Formula  Space group  Theory  Result
HfTaTi$_2$Si$_4$  #47  RPBE  DOS within ~0.2 eV of E$_F$ 0.575 states/eV per atom
Ti$_3$Co$_3$GeSi$_2$  #189  SCAN  DOS within ~0.2 eV of E$_F$ 0.565 states/eV per atom; near-E$_F$ spin polarization 10.60 %; maximum local spin moment 0.468 Bohr magnetons